We ran LDA on Al3As4B [No. 38] and found that its formation energy from the elements is -0.22 eV per atom.
We ran r2SCAN on MgS2Se2Sn3 [No. 160] and found that its formation energy from the elements is -0.65 eV per atom.
We ran r2SCAN on IrW7 [No. 12] and found that its formation energy from the elements is 0.07 eV per atom.
We ran PBEsol on Hg3Se2Te2Zn [No. 25] and found that its formation energy from the elements is -0.24 eV per atom.